According to r2SCAN, the (331) surface of YPd2Bi (space group Fm-3m) has a workfunction of 4.00 eV.
At the r2SCAN level, rhombohedral Ca3Ni7Be2 (space group R-3m, No. 166) shows a net spin moment of 0.00 μB per atom.
When NbB (Cmcm) is measured, the work function is 3.61 eV (298 K). According to PBE, the (111) surface of CrB-type NbB (space group Cmcm) has a workfunction of 4.15 eV.
At the r2SCAN level, the H interstitial in orthorhombic Os3IrB4 (space group Amm2, No. 38) shows a binding energy of a single interstitial H atom of -1.42 eV, a change in cell volume induced by one extra hydrogen atom of 3.3 Å^3 and a change in total magnetic moment of the cell on adding one H atom of 0.00 μ_B.